TiMnCuBe3 (space group R3m, no. 160) / r²SCAN / largest site-resolved magnetic moment 2.53 μB / Js 0.00 T / unsigned degree of spin polarisation at EF 0.0 % / energetic preference for ferromagnetism over the lowest-lying alternative ordering -107 meV per magnetic atom
Tl2BaCa(PO4)2 (space group P-3m1) / HSE06 / calculated bandgap 5.1 eV
Li2CdSiS4 (space group I-4) / HSE06 / calculated bandgap 4.3 eV [experiment: Li2CdSiS4 (orthorhombic, Pmn21): band gap = 3.76 eV]
MgAu2O4 (space group I41) / r²SCAN / D_calc 9.61 g/cm³ / cohesive energy Ec 3.82 eV/atom
Cr5ReB3 (space group Ima2, no. 46) / r²SCAN / D_calc 9.08 g/cm³ / electronic DOS g(EF) 0.718 per eV per atom
defect chalcopyrite CdGa2Se4 (space group I-4) / DD-RSH-CAM with spin-orbit coupling / offset of the lowest direct gap above the band gap calculated with DD-RSH-CAM 0.00 eV
RbAgHgTe2 (space group Pnma) / r2SCAN+rVV10 / magnetic moment per atom 0.0 μ_B/atom
Ac3Pt5Si (space group P-62m, no. 189) / r²SCAN / D_calc 12.86 g/cm³ / energy relative to competing phases 21 meV atom⁻¹ / cohesive energy Ec 6.03 eV/atom / electronic DOS g(EF) 0.69 per eV per atom
Cs3NaLiF5 (space group Cm, no. 8) / r2SCAN0 / magnetic moment per atom 0.0 μ_B/atom
KLiPt (space group P63/mmc) / r²SCAN / D_calc 5.41 g/cm³ / energy relative to competing phases 303 meV atom⁻¹ / cohesive energy Ec 2.83 eV/atom
Sm3Fe4ThO12 (space group R3) / HSE06 / average volume per atom 12 Å³ per atom
YMgSi (space group I4/mmm, no. 139) / r²SCAN / E_f -0.6 eV/atom
HgZnS2 (space group I-42d, no. 122) / HSE06 / calculated smallest direct band-gap energy Eg,dir 1.63 eV
Sc2CoIr5B2 (space group P4/mbm), double counting: fixed, kelvin: 600 / PBEsol+DMFT at 600 K with a fixed double counting, paramagnetic / PM-state E_gap (DMFT) 0.0 eV / m*/m_band (DMFT) 2.7 / Sommerfeld coefficient γ per formula unit from DMFT 45.4 mJ/(mol K²) / largest long-lived local moment along one axis in paramagnetic DMFT 1.7 μB / largest DMFT instantaneous on-site magnetic moment (z component) 1.95 μB
MgV2O3 (space group Immm, no. 71) / r2SCAN+U / D_calc 4.90 g/cm³ / energy relative to competing phases 9 meV atom⁻¹
CoMnSiO4 (space group Cc, no. 9) / r2SCAN+U / magnetic moment per atom 0.0 μ_B/atom
NaSc2I6 (space group P3, no. 143) / HSE06 / calculated bandgap 1.3 eV
PbPdF8 (space group P-1, no. 2) / r²SCAN / D_calc 5.75 g/cm³ / energy relative to competing phases 15 meV atom⁻¹ / cohesive energy Ec 3.09 eV/atom
SmTlPb2 (space group I4/mmm, no. 139) / r²SCAN / D_calc 11.20 g/cm³ / energy relative to competing phases 35 meV atom⁻¹ / electronic DOS g(EF) 0.45 per eV per atom
Cu2NiCrO4 (space group P2/m) / r2SCAN+U / E_f -1.4 eV/atom
Sc2RuCd (space group P4/mmm, no. 123) / r²SCAN / bulk modulus B 94 GPa
CuMgI3 (space group P-3m1, no. 164) / r2SCAN+rVV10 / magnetic moment per atom 0.0 μ_B/atom
Pb2MgF6 (space group I4/mmm, no. 139) / HSE06 / calculated smallest direct band-gap energy Eg,dir 6.23 eV / D_calc 7.42 g/cm³ / energy relative to competing phases 29 meV atom⁻¹
CdS2 (space group Pnnm) / r²SCAN / E_f -0.5 eV/atom